First-principles data

clean RuAl(110), surface Al atom (bonded to 6 Ru and 4 Al, and to Cl of the adsorbate; level with the adsorbate-free surface's top heavy atom; one of 2 alike) beside reacted SnCl4 (split into Cl2Sn (on Ru) and 2 × Cl (on Al and Ru)), coverage 1.00 per nm² | r2SCAN ΔSCF on r2SCAN+rVV10 geometries (remark: its lab check passed, but had no case like this; other products may be lower) | ΔBE(Al 2p3/2) vs. the substrate peak: 0.70 eV | Al 2p3/2 initial-state shift vs. the substrate line: 0.80 eV | final-state (screening) contribution to the Al 2p3/2 binding energy shift from the substrate line: -0.10 eV
(3NH2 + NH3)/AlN(0001) with one adsorbate on each top-layer Al, surface Al atom (bonded to 3 N, and to Cl of the adsorbate; 2.0 Å below the adsorbate-free surface's top heavy atom) beside reacted SiCl4 (split into Cl3H2NSi (with NH2 from the slab, with no bond to the surface) and Cl (on Al)), coverage 1.00 per nm² | PBEsol ΔSCF on r2SCAN+rVV10 geometries (remark: its lab check passed, but had no case like this; the slab has an unscreened polarization field; the slab's own field lowers the top's lines by roughly 0.55 eV against the substrate's; other products may be lower) | ΔBE(Al 2p3/2) vs. the substrate peak: 0.09 eV
amorphous Al2O3 with 7.2 OH per nm², surface Al atom (bonded to 4 O, and to F of the adsorbate; 1.5 Å below the adsorbate-free surface's top heavy atom) beside reacted SF4 (split into F2OS (with O from the slab, with no bond to the surface), HF (with H from the slab, with no bond to the surface) and F (on Al)), coverage 0.90 per nm² | HSE06 ΔSCF on r2SCAN+rVV10 geometries (remark: its lab check passed, but had no case like this; one small patch, and a learned potential made the glass; the surface is metastable, as it has a lower form; other products may be lower) | ΔBE(Al 2p3/2) vs. the substrate peak: 0.67 eV
bare NiAl(110), surface Al atom (bonded to 6 Ni and 4 Al, and to C of the adsorbate; level with the adsorbate-free surface's top heavy atom) beside intact adsorbed CH3, coverage 1.08 per nm² | RPBE ΔSCF on r2SCAN+rVV10 geometries (remark: its lab check passed, but had no case like this) | ΔBE(Al 2p3/2) vs. the substrate peak: 0.20 eV